Computed values

formula, space group, system, functional, result
Mo-Ni compound MoNi5, P-62m, -, PET-OMat-S (machine-learned potential), formation energy -0.06 eV atom⁻¹
Zr-V-W compound ZrV4W, F-43m, at p = 3 GPa, r2SCAN, cell parameter a 7.105 Å; mass per unit volume 8.867 g/cm^3; mean nearest-neighbor separation 2.653 Å; smallest first-neighbour distance of vanadium 2.507 Å; longest V bond length in the first coordination shell 2.517 Å; volume strain εV -1.501 %